{"compound": "Hf3ZrO8", "space_group": "I-42m", "method": "r2SCAN+rVV10", "elongation of the equilibrium shape": 1, "flatness of the equilibrium shape": 1.2, "share of the equilibrium shape on its main form of face [%]": 48, "mean surface energy of the equilibrium shape [J/m²]": 1.62, "formation energy of a 5 nm particle [eV per atom]": -3.666, "sphericity of the equilibrium shape": 0.92}
{"compound": "Ga2Si2O7", "space_group": "P21/c", "method": "r2SCAN+rVV10", "remark": "with most of the surface rearranged", "elongation of the equilibrium shape": 1.14, "flatness of the equilibrium shape": 1.22, "share of the equilibrium shape on its main form of face [%]": 35, "mean surface energy of the equilibrium shape [J/m²]": 1.18, "formation energy of a 5 nm particle [eV per atom]": -2.506, "sphericity of the equilibrium shape": 0.882}